First-principles data

Formula & Symmetry & Case & Functional & Remark & Result \\
\hline
HfSiO$_{4}$ & I4$_{1}$/amd & Hf-site Y paired with the H interstitial, charge 0, C1 symmetry, local vibrational mode: the 3rd highest of 4, in a phonon gap & DFT-r2SCAN & - & fraction of the mode's kinetic energy on one O atom 0.99 Å from the defect H atom 0.45; kinetic energy distribution (KED) fraction for the H atom in the defect 0.22; squared amplitude of the normalized mass-weighted eigenvector on a Si atom close to the defect 0.18; polar angle θ of the displacement relative to c (defect H) 46 deg \\
o-HfO$_{2}$ & Pca2$_{1}$ & O-site N paired with the H interstitial, charge 0, at a 3-fold site of O, C1 symmetry, local vibrational mode: the 2nd highest of 3, a bend or wag of H across its bond to N & DFT-r2SCAN & - & kinetic energy distribution (KED) fraction for the H atom in the defect 0.87; kinetic energy distribution (KED) fraction for the N atom in the defect 0.10 \\
4H-SiC & - & C self-interstitial paired with the N interstitial, 4H polytype, charge -1, C1 symmetry, local vibrational mode: the 6th highest of 7, in a phonon gap & DFT-r2SCAN & - & mode kinetic energy fraction on the smaller contributor of 2 nearby C atoms 0.03 \\
ordered Hf$_{0.5}$Zr$_{0.5}$O$_{2}$ & Pc & Hf-site Si paired with a Zr vacancy defect, polar orthorhombic phase, Hf and Zr in alternate (001) planes, charge -4, C1 symmetry, local vibrational mode: the 3rd highest of 4, mostly of atoms other than the defect's Si & DFT-r2SCAN & - & squared amplitude of the normalized mass-weighted eigenvector on an O atom close to the defect 0.33; fraction of the mode's kinetic energy on one O atom 1.67 Å from the defect Si atom 0.23; fraction of the mode's kinetic energy on one O atom 1.68 Å from the defect Si atom 0.10; kinetic energy distribution (KED) fraction for the Si atom in the defect 0.08; fraction of the mode's kinetic energy on one O atom 1.58 Å from the defect Si atom 0.03 \\
diamond cubic Si & Fd-3m & Ga on Si's site next to interstitial C, charge -1, Cs symmetry, local vibrational mode: the highest of 3 & DFT-r2SCAN & - & kinetic energy distribution (KED) fraction for the C atom in the defect 0.83; fraction of the mode's kinetic energy on a Si atom 1.78 Å from the defect's C atom 0.07; fraction of the mode's kinetic energy on a Si atom 1.75 Å from the defect's C atom 0.07; fraction of the mode's kinetic energy on a Si atom 1.81 Å from the defect's C atom 0.03; angular deviation from ⟨111⟩ of the motion of the carbon atom in the defect 7 deg \\
alpha-Al2O3 & R-3c & Cl on O's site next to interstitial O, charge +1, C1 symmetry, local vibrational mode: the only one, mainly a stretch of O-O & DFT-r2SCAN & the structure may be metastable in r2SCAN & kinetic energy distribution (KED) fraction for the O atom in the defect 0.49; modal KE fraction (O neighbor, 1.42 Å from defect O) 0.46; fraction of the mode's kinetic energy on one Al atom 1.74 Å from the defect O atom 0.03; polar angle θ of the displacement relative to c (defect O) 84 deg \\
β-Si$_{3}$N$_{4}$ & P6$_{3}$/m & Si-site C paired with Si-site P, charge -3, C1 symmetry, local vibrational mode: the 4th highest of 5 found about its light atoms, in a phonon gap & DFT-r2SCAN & the defect has a further local mode, which wasn't calculated; further local modes may be missing; may lie within the host's longitudinal optical band & fraction of the mode's kinetic energy on one N atom 1.54 Å from the defect C atom 0.31; kinetic energy distribution (KED) fraction for the C atom in the defect 0.12; mode kinetic energy fraction on the larger contributor of 2 nearby Si atoms 0.09; mode kinetic energy fraction on the smaller contributor of 2 nearby Si atoms 0.08; squared amplitude of the normalized mass-weighted eigenvector on a N atom close to the defect 0.07; kinetic energy distribution (KED) fraction for the P atom in the defect 0.05 \\
quartz (SiO$_{2}$) & P3$_{2}$21 & Si-site B paired with the Cu interstitial, charge 0, C1 symmetry, local vibrational mode: the 4th highest of 4, in a phonon gap & DFT-r2SCAN & may lie within the host's longitudinal optical band & kinetic energy distribution (KED) fraction for the B atom in the defect 0.62; fraction of the mode's kinetic energy on a nearby Si atom (largest contribution among 3 such atoms) 0.07; fraction of the mode's kinetic energy on one O atom 1.43 Å from the defect B atom 0.04; normalized kinetic energy distribution (KED) weight of the Si atom contributing 2nd most to the mode out of 3 nearby 0.04; fraction of the mode's kinetic energy on one O atom 1.54 Å from the defect B atom 0.04; fraction of the mode's kinetic energy on a nearby Si atom (3rd largest contribution among 3 such atoms) 0.03 \\
hexagonal GaN & - & F interstitial paired with the H interstitial, charge 0, Cs symmetry, local vibrational mode: the 8th highest of 8, mainly a stretch of Ga-F, in a phonon gap & DFT-r2SCAN & - & kinetic energy distribution (KED) fraction for the F atom in the defect 0.70; fraction of the mode's kinetic energy on a Ga atom 1.95 Å from the defect's F atom 0.06; KE(N)/KE(mode) for N at 2.43 Å from defect F (higher ratio of 2 such atoms) 0.04; kinetic energy distribution (KED) fraction for the more weakly contributing of 2 N atoms located 2.43 Å from the defect F 0.04; polar angle θ of the displacement relative to c (defect F) 31 deg \\